Calculated properties

Q: What does DFT (PBEsol) give for MoRu3Co2 in P-6m2?
A: The bulk modulus is 290 GPa.

Q: What does GAM give for InGa3PAs3 in R3m (+3% [1-100] uniaxial strain)?
A: The energy relative to the unstrained cell is 5.923 meV/atom and the uniaxial stress, positive in tension is 2.599 GPa.

Task: estimate the r2SCAN meta-GGA result for La2Co3Ge in R-3m.
Answer: energy of formation -0.09 eV/atom

Q: What does HSE06 hybrid DFT give for Ti2PtNiCu2Al2 in P-4m2 (remark: doubtful: it includes the strain energy of another functional's geometry)?
A: The energy of formation is -0.66 eV/atom.